First-principles data

[r²SCAN] CsNiPd3Te2 (space group Amm2, No. 38): enthalpy of formation = -0.4 eV per atom
[r²SCAN] NaAc3CdO6 (space group R-3c): enthalpy of formation = -2.9 eV per atom
[r²SCAN] In8MoOP15Sn3Zn4 (space group Pm, No. 6): enthalpy of formation = -0.3 eV per atom
[HSE06+D3] B17N18P (space group P-6m2, No. 187): enthalpy of formation = -1.3 eV per atom
[r2SCAN+rVV10] BiTe3Y (space group R3m, No. 160): enthalpy of formation = -1.0 eV per atom
[HSE] Nd3TaO7 (space group Cmcm): enthalpy of formation = -3.4 eV per atom
[r²SCAN] Ba2O8Ti3 (space group C2/m, No. 12): enthalpy of formation = -3.3 eV per atom
[r²SCAN] SSc3Si2 (space group Pmma, No. 51): enthalpy of formation = -1.1 eV per atom
[r²SCAN] CaMnSi (space group P4/nmm): enthalpy of formation = -0.5 eV per atom
[r²SCAN] Al3Au2Pb (space group P-3m1, No. 164): enthalpy of formation = -0.4 eV per atom
[r2SCAN+rVV10] ZnInO(PO4) (space group P212121): enthalpy of formation = -2.1 eV per atom
[r²SCAN] Ga2S3 (space group I-42d, No. 122): enthalpy of formation = -0.8 eV per atom [measured: Ga2S3 (Cc): formation enthalpy -1.065 eV/atom (298 K)]
[r²SCAN] AlZr3Si2S3 (space group Pmmn): enthalpy of formation = -1.3 eV per atom
[r2SCAN+rVV10] AgBr24Cl12Sr12Tl11 (space group Imm2, No. 44): enthalpy of formation = -1.9 eV per atom
[r2SCAN+U] Mg5NiO8Zn2 (space group P4/mmm, No. 123): enthalpy of formation = -2.5 eV per atom
[r²SCAN] O4SnTi (space group Cmmm, No. 65): enthalpy of formation = -2.6 eV per atom
[r²SCAN] ThPaN2 (space group P4/mmm): enthalpy of formation = -1.7 eV per atom
[r2SCAN+rVV10] ZnBe2Te3 (space group P61): enthalpy of formation = -0.5 eV per atom
[r²SCAN] GdMg5NaO12Sr5 (space group P2_1/m, No. 11): enthalpy of formation = -2.9 eV per atom
[r2SCAN+rVV10] CuBS2 (space group Pna21): enthalpy of formation = -0.5 eV per atom
[r²SCAN] Cu3O6TaZn2 (space group C2/m, No. 12): enthalpy of formation = -1.6 eV per atom
[r²SCAN] Ba7Ga24Ru8 (space group P4/mmm, No. 123): enthalpy of formation = -0.5 eV per atom
[r²SCAN] GaO48Si22V (space group C2, No. 5): enthalpy of formation = -2.9 eV per atom
[r2SCAN+rVV10] Y4Th2Zr3O14Cl2F2 (space group P-3m1): enthalpy of formation = -3.9 eV per atom